Compound & Space group & Theory & Mean electronic relative permittivity & Long-wavelength refractive index (mean over directions) & Birefringence (extraordinary less ordinary index) \\
\hline
Ga$_2$Ge$_2$O$_8$Sr & P$\bar{3}$, no. 147 & PBEsol & 3.060 & 1.749 & -0.001 \\